DFT results

1. MnFeSi5 (P2/m): r2SCAN formation energy from the elements -0.2 eV per atom
2. Bi2ZrSnS6 (R-3m): r2SCAN+rVV10 formation energy from the elements -0.7 eV per atom